Compound	System	Method	Remark	Defect formation energy ΔH_D,q (q = +1, E_F = E_V) [eV]	Defect formation energy ΔH_D,q (q = 0, E_F = E_V) [eV]
Ruddlesden–Popper Sr3Ti2O7	Nb replacing Ti, in the growth that favours it most	r2SCAN with HSE06 band edges	further charges may be stable	-3.40	0.04